First-principles data

- Sc2GaN3 (10-10) surface (P-3m1), 8.1 Å film: rev-vdW-DF2 ionization potential (IP) 4.48 eV
- LiFeAs (P4/nmm), (100) surface, 3.8 Å film: PBEsol work function 4.20 eV
- 2H-molybdenum(IV) telluride (P63/mmc), neutral point defect V_Te, 24-atom cell: rev-vdW-DF2 calculated occupied-unoccupied gap 0.133 eV
- NbMnN (110) surface (I41md), 4.5 Å film: PBE (remark: doubtful) max. atomic spin moment ms 1.947 μ_B
- w-aluminium nitride (10-10) surface, 13.5 Å film: HSE06+D3(BJ)-ATM conduction band minimum below the vacuum level 2.43 eV [measured: AlN (wurtzite, P63mc): electron affinity 1.9 eV (298 K)]
- AlTaO4 (aluminium tantalate) (I41md), (110) face, 9.2 Å film: rSCAN conduction band minimum below the vacuum level 4.92 eV
- WMoSeTe3 (P3m1), neutral point defect W_Te (site 1 of 3), 24-atom cell, from the pure elements: PBEsol (remark: doubtful: it includes the strain energy of another functional's geometry) E_f 4.69 eV
- 4H-germanium, neutral point defect H_i, 32-atom cell, from the pure elements: MS2 (remark: doubtful: it includes the strain energy of another functional's geometry) E_f 1.09 eV
- Sc5GaN6 (P4/mmm), point defect Ca_Sc (site 2 of 3), 1 in 20: PBEsol calculated occupied-unoccupied gap 0.000 eV
- BaSrAg4O4 (I-4m2): MACE-MPA-0 (machine-learned potential) (remark: doubtful: the cell and its end members may not have kept one structure) mixing enthalpy with respect to I41/amd BaAg2O2 and I41/amd SrAg2O2 8.171 meV per atom
- Hf3Ti2Ga3 (P63/mcm), neutral point defect Hf_Ti, 32-atom cell: PBEsol average outward displacement of the defect's nearest neighbors 0.051 Å, largest displacement of a host atom 0.058 Å
- Sr3Hg2 (P4/mbm), (100) surface, 4.6 Å film: PBE average DOS within approximately ±0.2 eV of the Fermi level 0.760 states/eV per atom
- Sn2AsPCl2 (Pm): LDA calculated smallest direct gap 1.314 eV
- Cd2HgS2Se (P3m1): PBE softest optical mode frequency at q = 0 (negative if unstable) 27.61 cm^-1
- CaY2Te2Se2 (P2/m): vdW-DF-cx calculated energy gap 0.89 eV
- TiTaSi2 (11-20) surface (P-6m2), 5.8 Å film: MS2 (remark: doubtful: it includes the strain energy of another functional's geometry) surface energy σ 2.14 J/m²